Crystal  Space group  Case  Functional  Remark  Result
sphalerite-type CdTe  -  substitutional Ge impurity at the Cd site, most stable configuration of each charge state  HSE06  not checked against measurements  ε(+2/+1) − E_VBM at ΔV/V = -1.5% (hydrostatic) 0.516 eV; ε(+2/+1) − E_VBM at ΔV/V = +1.5% (hydrostatic) 0.534 eV; ε(+2/+1) − E_VBM at -2% biaxial (001) strain 0.461 eV; ε(+2/+1) − E_VBM at +2% biaxial (001) strain 0.441 eV; thermodynamic transition level ε(+2/+1) relative to the valence band maximum, uniaxial stress along [110] giving -1% strain 0.482 eV; thermodynamic transition level ε(+2/+1) relative to the valence band maximum, uniaxial stress along [110] giving +1% strain 0.501 eV
isolated Ru adatom on Pt(111) under 3% biaxial tensile strain  -  -  transition-state theory on PBEsol  not checked against measurements  adatom hop rate per path along the easy diffusion direction at 25 °C 9100 s⁻¹; adatom hop rate per path along the easy diffusion direction at 100 °C 510000 s⁻¹; adatom hop rate per path along the easy diffusion direction at 250 °C 5e+07 s⁻¹; adatom hop rate per path along the easy diffusion direction at 400 °C 6.4e+08 s⁻¹
dissociation of adsorbed Al(CH3)2Cl into adsorbed Al(CH3)2 and Cl on the Al/Ru-terminated RuAl(110) surface  -  -  harmonic transition-state theory on r²SCAN+rVV10//rev-vdW-DF2  the same calculation in rev-vdW-DF2 missed its lab check on barriers; it probably has a faster way to split; no saddle, as the path falls straight to the products; the slab's lower magnetic state isn't used  log10 kf(200 °C) in s⁻¹ 13.0; log10 kf(300 °C) in s⁻¹ 13.1; log10 kf(400 °C) in s⁻¹ 13.1; log10 of the reverse rate constant in s⁻¹ at 300 °C, per site at unit coverages 11.8; log₁₀ of the surface reaction probability per collision from the gas phase at 300 °C 0.0
2H-MoS2  -  substitutional P impurity at the S site next to a Mo vacancy defect, 2H polytype, at the measured lattice, charge -3, atom: P with 3 S at 2.08 to 2.60 Å and 2 Mo at 2.47 Å, part of the defect  r²SCAN ΔSCF  such values missed their lab check, which had only other elements; an unsure alignment  ΔEB(P 2p) relative to P_S (q = -1) 0.66 eV; P 2p BE shift due to initial-state effects, relative to the P-on-S defect at q = -1 0.76 eV
formation of RuH(PF3)4 and HCl from RuH2(PF3)4 and a free Cl atom via gas-phase abstraction  -  -  PBE0-D3(BJ)//ωB97X-D3(BJ)  the same calculation in ωB97M-V missed its lab check on transition metals' reaction enthalpies  ΔHr(T = 298 K) -116.4 kJ mol⁻¹
otherwise Cl-covered Ge(001)-2×1  -  reaction H2O(g) → OH* + H* (dissociative adsorption) at the two atoms of one dimer (bare Ge and bare Ge), 2.56 nm² cell  r²SCAN+rVV10  -  length of the newly formed O-Ge bond in the product 1.78 Å; length of the newly formed H-Ge bond in the product 1.53 Å
m-HfO2  -  substitutional Nb impurity at the Hf site next to the O self-interstitial, charge 0, spin 1/2, about C1 symmetry, nucleus: Hf with 8 O at 2.04 to 2.36 Å, 2.18 Å from the atom with the most spin  HSE06  this charge is never the stable one  integrated spin magnetization in the atom's Voronoi volume -0.013 electrons; local s-channel spin population (PAW-sphere projection) -0.001 electrons; p contribution to the site's PAW-sphere spin magnetisation -0.001 electrons; d-orbital spin population in the atom's PAW sphere -0.012 electrons
initially bare cubic TaN(100), then modified (added Cl: 10.4 per nm²)  -  recoil ejection of Cl from the surface, Cl recoil perpendicular to and away from the surface, outermost site, 1 Cl–Ta surface bond, cell area 0.77 nm², 0 K  r²SCAN  not checked against measurements; r2SCAN probably overstates the slab's magnetism  frozen-geometry removal energy E_rem of neutral Cl 4.75 eV
siloxane-terminated α-quartz SiO2(0001) surface  -  N atom (in C3H8N; bonded to 2 C, and to 2 Si of the surface) of the adsorbed product of the step Hf(NEtMe)4 → Hf(NEtMe)3* + NEtMe*, adsorbed at a surface density of 0.70 × 10¹⁴ per cm²  PBEsol ΔSCF on r²SCAN+rVV10 geometries  its lab check passed, but had no case like this; the product may have lower forms  N 1s binding energy (referenced to the vacuum level of the adsorbate-free surface, calibrated to one measured line) 406.32 eV
defect-free single crystal of face-centered cubic Ir  -  pure uniaxial strain normal to (331) at 0 K, in the smallest cell, which cannot slip  r²SCAN  not checked against measurements  theoretical strength σth (maximum normal stress in tension) 47.3 GPa
cobalt substituting for Al at the Σ3 (112)[1-10] symmetric tilt grain boundary in L1₂ Al3Sc  -  0.61 solutes per nm² of boundary  LDA + Landauer transport  the same calculation in r2SCAN missed its lab check on pure metals' clean boundaries; what a magnetic solute adds depends strongly on the functional; the functionals differ on the solute's moment; may not be converged; its magnetic state is unsure  segregation-induced change in GB specific resistance 0.21 fΩ m²; resistance-area product 1.94 fΩ m²; mean electron reflection probability 52.2 %; area-normalized Landauer conductance 0.2690 ×10¹⁵ S/m²
hydroxylated hexagonal La2O3(0001), with 10.0 OH per nm²  -  O atom (bonded to H and C; donating an H bond to O) of intact adsorbed acetic acid, coverage 0.83 per nm²  r²SCAN ΔSCF on r²SCAN+rVV10 geometries  its lab check passed, but had no case like this; one of several forms of this termination; the surface is metastable, as it has a lower form; at best metastable, as a reacted form is lower; a bond of the surface opens; a little less sure, as it converged slowly  O 1s binding energy (referenced to the vacuum level of the adsorbate-free surface, calibrated to one measured line) 535.64 eV
Ca-substituted wurtzite ZnS (8.33% cation-site substitution)  -  σ = 0, single SQS configuration, Zn44Ca4S48  r²SCAN+rVV10  -  mean Z*⊥(Zn), perpendicular to c 1.94 e; mean Born dynamical charge of Zn along [0001] or [001] (c axis) 2.02 e; mean Z*⊥(Ca), perpendicular to c 2.15 e; mean Born dynamical charge of Ca along [0001] or [001] (c axis) 2.35 e; mean Z*⊥(S), perpendicular to c -1.96 e; mean Born dynamical charge of S along [0001] or [001] (c axis) -2.05 e
V_O defect in the interface region of a-ZrO2 on a-SiO2  -  layer: amorphous SiO2, distance from interface 2: 1.4 Å, bonded atoms: 2 Si + 1 Zr  HISS  one site in one model; a metastable level in HSE06; the same calculation in HSE06 missed its lab check  thermodynamic charge-state transition energy (+2/+1) measured from the valence band top of amorphous ZrO2 4.82 eV; thermodynamic charge-state transition energy (+1/0) measured from the valence band top of amorphous ZrO2 3.74 eV
aqueous cleavage of the Si-O bond of SiF3-OSO2OH (a cluster model of SiO2 in sulfuric acid) by F⁻  -  3 additional explicit water molecules, 1 M etchant, associative mechanism, second alternative to the lowest pathway found  ωB97M-V/SMD//B3LYP-D4  this method missed its lab check  Gibbs energy of activation at 25 °C taken as the largest increase from the reactants or any preceding minimum 22.6 kJ mol⁻¹
SiH3SiHSiH3 adsorbed on Co/Si-terminated CoSi(100) precovered with 1.3 iPr-amd per nm²  -  1.56 nm² cell, iPr-amd: N,N'-diisopropylacetamidinate  rev-vdW-DF2  -  closest Si(ads)–Co(surf) contact 2.29 Å; d_min(Si_ads-Si_surf) 2.40 Å; closest H(ads)–Co(surf) contact 1.52 Å; largest Si-H bond length inside the adsorbate 1.88 Å; largest Si-Si bond length inside the adsorbate 2.56 Å
Si–H bond-breaking reaction of the model silicon cluster SiH(SiH3)F-H with water in the aqueous phase  -  associative route in pure H₂O, 3 explicit waters in addition to the reactants  ωB97M-V/SMD//B3LYP-D4  this method missed its lab check; the change with temperature is unreliable  Gibbs energy of activation at 80 °C taken as the largest increase from the reactants or any preceding minimum 80.9 kJ mol⁻¹; log10 of the Eyring rate constant per bond (s⁻¹) in pure water at 80 °C 0.9; Gibbs energy of activation at 160 °C taken as the largest increase from the reactants or any preceding minimum 92.7 kJ mol⁻¹; log10 of the Eyring rate constant per bond (s⁻¹) in pure water at 160 °C 1.8
c-BN  -  substitutional Be impurity at the B site next to a substitutional Si impurity at the B site, net charge 0 e  r²SCAN  -  q_Bader(N) for one atom 1.0 Å from the defect center -2.29 e; average Bader charge of 4 N atoms 2.1 Å from the defect center -2.25 e; q_Bader(N) for one atom 2.8 Å from the defect center -2.25 e; average Bader charge of 2 B atoms 2.8 Å from the defect center 2.20 e; q_Bader(N) for one atom 2.9 Å from the defect center -2.25 e; average Bader charge of 2 B atoms 3.3 Å from the defect center 2.20 e
amorphous Ga-Zn oxide (Ga:Zn = 1:2)  -  O atom (neighbours Ga at 1.83 Å (which has 4 O), Zn at 1.91 Å (4 O), Zn at 1.91 Å (4 O)), defect-free, quenched sample 7, rearranged to a lower form, 1 eV broadening, energy scale calibrated to ZnO's measured peak  r²SCAN with half a core hole  not checked against measurements; a learned potential made the glass  X-ray absorption cross-section σ at O K-edge peak 1 of 3 1.10 Mb; peak absorption cross section at the oxygen K edge (2nd peak out of 3) 0.93 Mb; O K-edge XANES peak cross-section (peak 3 of 3) 0.48 Mb
wurtzite GaN  P63mc  Al on Ga's site next to Mn on Ga's site, charge +1, spin 3/2, about C1 symmetry, nucleus: Mn with 4 N at 1.87 to 1.93 Å, part of the defect and with the most spin  HSE06  transition-metal guests' couplings missed their lab check; the orbital term is left out, and may be large  lowest-magnitude ⁵⁵Mn principal HFCC Aii -46.2 MHz; intermediate-magnitude principal value of the ⁵⁵Mn hyperfine tensor -71.3 MHz; largest-magnitude principal value of the ⁵⁵Mn hyperfine tensor -140 MHz; core contribution to the isotropic hyperfine coupling A_iso(⁵⁵Mn) -257 MHz
bare TiN(100)  -  ordered monolayer of the amine C10H6F17N (R-NH2 → RNH2*, R = 1H,1H,2H,2H-perfluorodecyl), 2.8 molecules per nm², 1 per cell  BEEF-vdW on rev-vdW-DF2 geometries  not checked against measurements  reaction energy per molecule relative to the uncoated surface and gas-phase molecules (negative = favorable) -1.49 eV; work function of the bare surface 3.15 eV
adsorbate-free Mo (110) facet  -  N atom (bonded to 2 C and Ta, and to Mo of the surface; one of 2 alike) of intact adsorbed Ta(NtBu)(NEt2)3, adsorbed at a surface density of 0.65 × 10¹⁴ per cm²  r²SCAN ΔSCF on r²SCAN+rVV10 geometries  its lab check passed, but had no case like this  N 1s core-level binding energy (CLBE, Fermi-level reference, aligned to one measured peak) 398.21 eV
α-Al2O3  -  substitutional Zn impurity at the Al site next to a substitutional Zr impurity at the Al site, most stable configuration of each charge state  r²SCAN  not checked against measurements  algebraically smallest eigenvalue of Pij, the elastic dipole tensor, in the 0 charge state (positive if the crystal expands) 21.3 eV; P2 (q = 0), elastic dipole tensor eigenvalue with P1 ≤ P2 ≤ P3 (positive for expansion) 27.9 eV; elastic dipole tensor, max. principal value (q = 0, > 0 for expansion) 27.9 eV
non-crystalline In-Zn oxide of metal composition In:Zn = 2:1  -  H atom (neighbours In at 1.78 Å (which has 4 O), In at 2.02 Å (5 O); nearest O at 2.70 and 2.85 Å) at an O vacancy holding one H (charge +1; as H on metal; the missing O was bonded to 3 In; nearest metals In at 2.0 Å, In at 2.3 Å, In at 3.4 Å, In at 3.6 Å and In at 3.8 Å)  r²SCAN  such values missed their lab check, which had only other elements; a learned potential made the glass  electric quadrupole coupling constant C_Q of the ²H nucleus 0.057 MHz; quadrupolar asymmetry parameter ηQ 0.34
atomic P adsorbate on the CoSi2 (110) facet terminated by both Co and Si  -  P areal density 1.2 nm⁻², minimum-energy site  r²SCAN+rVV10 on rescaled rev-vdW-DF2 geometries  the same calculation in rev-vdW-DF2 missed its lab check on pure metals  energy change on dissociating gaseous PH3 into one P adatom and 3/2 H2(g) (negative if energy is released) -1.07 eV
non-crystalline In-Ga oxide of metal composition In:Ga = 1:5  -  Ga atom (bonded to 4 O; to 5 O without the defect; 3.46 Å from the defect) at an O vacancy with one H 3.0 Å away (charge -1; as H on metal; the missing O was bonded to 3 Ga; the metals nearest to the vacant site are Ga at 1.4 Å, Ga at 1.7 Å, Ga at 2.2 Å, Ga at 3.5 Å and Ga at 3.5 Å)  LAK on r²SCAN geometries  such values missed their lab check; a learned potential made the glass; metals trap two of the electrons, and in HSE06 such forms are almost never as stable as charge +1; includes a lasting rearrangement of the glass  nuclear quadrupole coupling constant C_Q of ⁷¹Ga -18.5 MHz
Pt2Si  I4/mmm  free-standing (112) nanofilm (thickness 1.43 nm), 7-layer slab at 300 K, current in the [11-1] direction  r²SCAN  not checked against measurements  ballistic conductance per unit width G/W 10.7 G₀/nm; ballistic electrical conductance divided by cross-section area 0.583 ×10¹⁵ S/m²; ratio of ballistic conductance per cross-sectional area to that of the bulk 0.725; ratio of electrical conductivity to that of the bulk for a common constant relaxation time 0.555
Si30C10O55H30 supercell representing OSG (SiCOH) with 1 terminal methyl per 3 Si  -  reaction Si-CH3 + HBr → Si-Br + CH4 of one molecule with one Si-CH3 bond, one bond chosen for product stability, 1.84 Å long, coordination 3 O + 1 C at the attacked Si and 3 H + 1 Si at the leaving C, angles to the bond at that C 111°, 111°, 111°  r²SCAN+rVV10  barely checked against measurements; the glass is a bond-switching model; probably about 0.2 eV too low, to judge by coupled cluster on molecules  saddle-point energy (isolated molecule + pristine glass taken as zero) 1.60 eV; barrier to reaction from the molecule's energetically most favourable state beside the bond 2.05 eV
HfO2 in the polar orthorhombic Pca2_1 structure with Sr replacing 3.12% of the cations and O vacancies on 1.56% (compensating) and 3.12% (uncompensated) of the O sites  -  σ = 0, Hf31SrO61 SQS (one configuration), homogeneous P reversal through P4_2/nmc  GGA-PBEsol  the same calculation in r2SCAN+rVV10 missed its lab check; real films switch at far lower fields  intrinsic coercive field for forward switching, from the steepest slope of the energy path 14.9 MV/cm; intrinsic coercive field from max. dE/dP along the path, backward switching 8.9 MV/cm
C  Fd-3m  substitutional Ir impurity, -1 charge state, 1 × 10²⁰ defects per cm³, excluding phonon scattering by free carriers  r²SCAN + T-matrix and Boltzmann transport  this method missed its lab check on dopants that give free carriers  phonon thermal conductivity at 300 K with the defect's mass mismatch but unchanged force constants 492 W/(m·K); lattice thermal conductivity κL at 300 K including only the force-constant perturbation of the defect 508 W/(m·K)
2H-AlN  -  substitutional Be impurity at the Al site next to a N vacancy defect, spin-1/2 center with charge -1, near-Cs symmetry  DD-PBE0 on HSE06 geometries  -  total spin population on the Al atoms 0.71 electrons; total spin population on the Be atoms 0.01 electrons; total spin population on the N atoms 0.28 electrons
H-covered Ge(001)-2×1  -  reaction SnCl4(g) + H* → SnCl3* + HCl(g) (exchange with a surface group; the two bonds swap partners) at a surface Sn atom next to Ge, 2.56 nm² cell  r²SCAN+rVV10  not checked against measurements  E_ads of the unreacted molecule (negative = bound) -0.44 eV; overall reaction energy, from separated reactants to separated products -0.67 eV; pre-desorption reaction energy, from separated reactants to adsorbed products -0.86 eV; desorption energy of the volatile product 0.19 eV